First-principles data

A Ga atom (bonded to 4 O; 2.92 Å from the defect) at interstitial H (charge -1; as a hydroxyl; nearest metals Ga at 2.5 Å, Ga at 2.5 Å, Ga at 2.8 Å, Ga at 2.9 Å and In at 3.0 Å) in amorphous InGaZnO4 (a-InGaZnO4) was studied in DFT (r2SCAN) (remark: not checked against measurements; a learned potential made the glass; metals trap two of the electrons, and in HSE06 such forms are almost never as stable as charge +1; includes a lasting rearrangement of the glass; without the cell's charged background, about 0.2 eV higher per unit of positive charge; with the core hole its sign may differ), where its Ga 1s binding energy shift without final-state effects, relative to the Ga average in the defect-free film equals 0.06 eV and its initial-state Ga 1s core-level binding energy shift relative to the same atom in the defect-free structure equals 0.05 eV.